Relaxed structures from a DFT study of W on Al's site in GaAlSb2 (P-4m2)

They can include metastable forms and reference structures, such as a clean host or a free molecule. Learned potentials proposed many of the starting structures, and made any amorphous part.

A periodic cell (Al11Ga12Sb24W, charge -1, net moment 2 μB), relaxed in DD-RSH-CAM:
48
Lattice="-4.3383 -8.6766 -6.1288 4.3383 -8.6766 6.1288 -8.6766 4.3383 6.1288" pbc="T T T"
Al -6.614 -6.506 -3.041
Sb -2.143 -8.625 -1.591
Sb -2.151 -4.383 -1.591
Sb -2.167 -12.999 -1.539
Sb -6.495 -8.67 -1.521
Sb -6.511 -4.337 -1.532
Ga -0.006 -17.337 0.009
Ga -4.339 -13.006 0.004
Ga -0.003 -13.03 0.01
Ga -8.674 -8.677 0.003
Ga -4.291 -8.675 -0.007
Ga -0.021 -8.694 -0.009
Ga -8.659 -4.303 0.032
Ga -4.301 -4.332 -0.022
Ga -0.022 -4.321 -0.01
Sb -0.016 -10.858 1.533
Sb -4.35 -10.845 1.542
Sb -8.659 -6.508 1.532
Sb -4.342 -6.496 1.529
Sb 0.011 -6.506 1.518
Sb -4.287 -2.168 1.532
Sb 0.021 -2.154 1.531
Sb -0.129 -15.186 1.576
Sb -8.618 -2.174 1.634
Al -2.158 -6.497 3.046
W -10.898 -2.165 2.971
Al -2.177 -10.854 3.068
Al 2.153 -10.856 3.051
Al -6.516 -10.849 3.077
Al -10.828 -6.492 3.055
Al -6.497 -6.507 3.077
Al 2.159 -6.505 3.068
Al -6.425 -2.165 3.084
Al -2.136 -2.15 3.07
Sb -6.503 -13.011 4.611
Sb -6.502 -8.68 4.604
Sb -2.165 -8.668 4.569
Sb 2.168 -8.687 4.589
Sb -6.502 -4.336 4.601
Sb -2.164 -4.333 4.583
Sb -6.51 0.002 4.6
Ga -4.314 -8.728 6.147
Ga -0.005 -8.682 6.125
Ga -4.334 -4.349 6.133
Sb -4.357 -6.526 7.652
Sb -0.07 -6.509 7.65
Sb -4.343 -2.174 7.662
Al -2.211 -6.503 9.209

A periodic cell (Al11Ga12Sb24W, charge -1, net moment 4 μB), relaxed in DD-RSH-CAM:
48
Lattice="-4.3383 -8.6766 -6.1288 4.3383 -8.6766 6.1288 -8.6766 4.3383 6.1288" pbc="T T T"
Al -6.546 -6.516 -3.087
Sb -2.207 -12.977 -1.584
Sb -6.492 -8.665 -1.524
Sb -2.151 -8.616 -1.474
Sb -6.484 -4.36 -1.549
Sb -2.17 -4.411 -1.497
Ga -0.045 -13.019 -0.04
Ga -8.673 -8.666 0.008
Ga -4.32 -8.696 0.027
Ga 0.005 -8.704 0.032
Ga -8.639 -4.325 -0.004
Ga -4.326 -4.32 0.021
Ga -0.011 -4.308 0.016
Sb -0.096 -15.164 1.483
Sb -0.003 -10.889 1.533
Sb -8.658 -6.493 1.544
Sb -4.339 -6.506 1.537
Sb 0.026 -6.501 1.517
Sb -8.602 -2.161 1.513
Sb 0.026 -2.127 1.535
Sb -4.361 -10.869 1.561
Sb -4.305 -2.147 1.554
Al -2.147 -6.488 3.037
W -10.871 -2.185 2.973
Al -6.519 -10.861 3.095
Al -2.17 -10.859 3.066
Al 2.148 -10.925 3.078
Al -6.492 -6.511 3.086
Al 2.163 -6.506 3.067
Al -10.832 -6.428 3.078
Al -6.475 -2.156 3.065
Al -2.134 -2.148 3.071
Sb -6.508 -13.025 4.623
Sb -6.507 -8.685 4.609
Sb -2.151 -8.657 4.551
Sb 2.155 -8.709 4.56
Sb -6.512 -4.329 4.596
Sb -2.177 -4.332 4.586
Sb -6.516 0.005 4.606
Ga -4.303 -8.694 6.109
Ga -0.003 -8.675 6.126
Ga 4.308 -8.658 6.112
Ga -4.346 -4.347 6.139
Ga -0.01 -4.338 6.13
Sb -4.362 -6.529 7.662
Sb -0.051 -6.509 7.663
Sb -4.337 -2.168 7.668
Al -2.207 -6.505 9.208

A periodic cell (Al11Ga12Sb24W, net moment 3 μB), relaxed in DD-RSH-CAM:
48
Lattice="-4.3383 -8.6766 -6.1288 4.3383 -8.6766 6.1288 -8.6766 4.3383 6.1288" pbc="T T T"
Ga -4.346 -8.667 -6.114
Al -6.623 -6.508 -3.042
Sb -2.164 -8.644 -1.565
Sb -2.183 -4.368 -1.557
Sb -2.17 -13.009 -1.534
Sb -6.513 -8.678 -1.534
Sb -6.522 -4.333 -1.538
Ga -0.008 -13.013 0.015
Ga -4.335 -8.672 -0.009
Ga -8.673 -4.342 0.016
Ga -4.344 -4.334 -0.007
Sb -4.35 -10.844 1.528
Sb -0.02 -10.842 1.53
Sb -8.652 -6.516 1.536
Sb -4.337 -6.504 1.525
Sb 0.003 -6.507 1.525
Sb -4.271 -2.167 1.525
Sb 0.024 -2.165 1.52
Sb -0.126 -15.18 1.587
Sb -8.541 -2.174 1.57
Al -10.827 -6.503 3.049
W -10.836 -2.163 2.953
Al -6.511 -10.846 3.073
Al -2.185 -10.842 3.066
Al 2.15 -10.848 3.052
Al -6.491 -6.515 3.08
Al -2.165 -6.5 3.054
Al 2.162 -6.507 3.065
Al -6.395 -2.17 3.09
Al -2.127 -2.165 3.067
Sb -6.512 -13.005 4.615
Sb -6.51 -8.687 4.612
Sb -2.168 -8.668 4.583
Sb 2.163 -8.68 4.599
Sb -6.494 -4.343 4.598
Sb -2.17 -4.337 4.586
Sb -6.504 0.002 4.598
Ga -4.327 -8.683 6.137
Ga -0.008 -8.675 6.132
Ga -8.679 -4.336 6.115
Ga -4.332 -4.343 6.137
Ga -0.008 -4.332 6.127
Ga -8.685 0 6.112
Ga -4.339 -0.008 6.137
Sb -4.353 -6.514 7.665
Sb -0.071 -6.502 7.651
Sb -4.343 -2.174 7.668
Al -2.205 -6.5 9.215

A periodic cell (Al11Ga12Sb24W, net moment 3 μB), relaxed in HSE06:
48
Lattice="-4.3383 -8.6766 -6.1288 4.3383 -8.6766 6.1288 -8.6766 4.3383 6.1288" pbc="T T T"
Ga -4.349 -8.672 -6.115
Al -6.611 -6.506 -3.042
Sb -2.163 -8.636 -1.562
Sb -2.181 -4.378 -1.557
Sb -2.177 -13.009 -1.531
Sb -6.516 -8.679 -1.532
Sb -6.521 -4.33 -1.532
Ga -0.012 -13.01 0.011
Ga -8.675 -8.686 0.013
Ga -4.336 -8.669 -0.013
Ga -8.673 -4.339 0.02
Ga -4.341 -4.339 -0.008
Sb -4.351 -10.84 1.52
Sb -0.019 -10.842 1.524
Sb -8.649 -6.515 1.534
Sb -4.334 -6.507 1.523
Sb -0.001 -6.504 1.517
Sb -4.279 -2.166 1.516
Sb 0.025 -2.169 1.517
Sb -0.115 -15.18 1.573
Sb -8.556 -2.172 1.57
Al -10.825 -6.5 3.049
W -10.841 -2.165 2.959
Al 2.148 -10.851 3.053
Al -6.509 -10.844 3.074
Al -2.187 -10.842 3.062
Al -6.488 -6.517 3.082
Al -2.164 -6.502 3.058
Al 2.16 -6.506 3.061
Al -6.401 -2.171 3.089
Al -2.131 -2.166 3.063
Sb -6.512 -13.001 4.621
Sb -6.507 -8.688 4.622
Sb -2.171 -8.673 4.589
Sb 2.162 -8.678 4.6
Sb -6.493 -4.344 4.603
Sb -2.168 -4.335 4.59
Sb -6.498 0.002 4.601
Ga -4.326 -8.68 6.144
Ga -0.009 -8.673 6.131
Ga -8.679 -4.335 6.114
Ga -4.331 -4.343 6.137
Ga -0.01 -4.334 6.131
Ga -8.683 -0.001 6.107
Sb -4.353 -6.508 7.665
Sb -0.063 -6.504 7.653
Sb -4.34 -2.177 7.666
Al -2.203 -6.498 9.217
